DFT results

Calculations on orthorhombic perovskite SmRhO₃ with HSE yield a highest spin moment of any atom of 4.879 μ_B.